We ran r2SCAN+U on Y₁₈FeMo₅O₃₆ (P-3) (remark: the magnetic order is undecided) and found that its largest atomic moment is 4.08 μB, its magnetisation is 0.05 T and its lead of parallel spins over the best other order is -2 meV per magnetic atom. When Sc₇Al (P-3m1) is calculated with DFT-r2SCAN (remark: the magnetic order is undecided), the largest atomic moment is 0.40 μB, the magnetisation is 0.12 T, the size of the spin polarisation at Fermi level is 9 % and the lead of parallel spins over the best other order is 3 meV per magnetic atom. When K₃BaW₄O₁₂ (Im-3m) is calculated with DFT-r2SCAN (remark: the magnetic order is undecided), the largest atomic moment is 0.05 μB, the magnetisation is 0.02 T, the size of the spin polarisation at Fermi level is 1 % and the lead of parallel spins over the best other order is -1.1 meV per magnetic atom. When K2CoSi3O9 (P63/m) is calculated with r2SCAN+U, the largest atomic moment is 1.03 μB, the magnetisation is 0.00 T and the lead of parallel spins over the best other order is -8 meV per magnetic atom. We ran PBE0 on Sr₁₆Hf₇WO₃₂ (P2/m) (remark: the magnetic order is undecided) and found that its largest atomic moment is 0.86 μB and its magnetisation is 0.03 T. When Cu₃(BO₃)₂ (I-4) is calculated with r2SCAN+U+rVV10, the largest atomic moment is 0.72 μB, the magnetisation is 0.00 T and the lead of parallel spins over the best other order is -22 meV per magnetic atom. We ran DFT-r2SCAN on K₅V₂O₆(O₂)₃ (P1) (remark: the magnetic order is undecided) and found that its largest atomic moment is 0.33 μB, its magnetisation is 0.11 T and its lead of parallel spins over the best other order is 0.0 meV per magnetic atom. We ran r2SCAN+U on Ti8O15 (P-1) and found that its largest atomic moment is 0.53 μB, its magnetisation is 0.00 T and its lead of parallel spins over the best other order is -11 meV per magnetic atom. We ran r2SCAN+U on Cs₄Fe₅Ge₄Si₃O₂₄ (P-1) (remark: the magnetic order is undecided) and found that its largest atomic moment is 3.81 μB, its magnetisation is 0.00 T and its lead of parallel spins over the best other order is -94 meV per magnetic atom. We ran r2SCAN+U on Mg₃CdV₄F₁₆ (Cmmm) and found that its largest atomic moment is 2.29 μB, its magnetisation is 0.00 T and its lead of parallel spins over the best other order is -20 meV per magnetic atom. We ran DFT-r2SCAN on BiTh₂O₂ (I4/mmm) and found that its largest atomic moment is 0.13 μB and its size of the spin polarisation at Fermi level is 93 %. We ran DFT-r2SCAN on U₄Zr₅C₉ (P-31m) (remark: the magnetic order is undecided) and found that its largest atomic moment is 0.85 μB, its magnetisation is 0.05 T, its size of the spin polarisation at Fermi level is 4 % and its lead of parallel spins over the best other order is -17 meV per magnetic atom. When Co₂TaTe₂ (Pnma) is calculated with r2SCAN+rVV10, the largest atomic moment is 1.12 μB, the magnetisation is 0.00 T, the size of the spin polarisation at Fermi level is 0.00 % and the lead of parallel spins over the best other order is -19.5 meV per magnetic atom. When Bi12SbO20 (I23) is calculated with r2SCAN+rVV10 (remark: the magnetic order is undecided), the largest atomic moment is 0.13 μB and the magnetisation is 0.02 T. We ran r2SCAN+rVV10 on Ba₂Pb₆La₄V₅S₂₂ (P-1) and found that its largest atomic moment is 1.56 μB, its magnetisation is 0.00 T and its lead of parallel spins over the best other order is -2 meV per magnetic atom. When W18MoS35 (P3m1) is calculated with r2SCAN+rVV10 (remark: the magnetic order is undecided), the largest atomic moment is 1.72 μB, the magnetisation is 0.02 T and the lead of parallel spins over the best other order is -1 meV per magnetic atom.